Ga₃PAsSb (space group P3m1, trigonal), (112̄0) surface, 8.1 Å thick film by PBEsol => electron affinity 4.07 eV